Calculated properties

With transition-state theory on optB88-vdW//r2SCAN+rVV10 (no better than guessing on published processes), we obtain for the initial uptake of (cyclopentadienyl)tris(dimethylamido)hafnium after the inhibitor 2,2,6,6-tetramethyl-3,5-heptanedione (enol) (100 Pa; a full layer wherever it stays) on bare Ru(0001) vs. a-HfO₂ (6.7 OH/nm²) (precursor supplied at 10 Pa) (remark: r2SCAN+rVV10 missed its lab check on sticking probabilities; first steps on ideal surfaces, not a film's selectivity; one patch of a glass that a learned potential made; this approach missed its lab check on selectivity; uptake on Ru(0001) is rough) a log10 of the ratio of the uptake rate on Ru(0001) to that on HfO₂ at 150 °C of 26.3 and a log10 of the ratio of the uptake rate on Ru(0001) to that on HfO₂ at 250 °C of 21.3.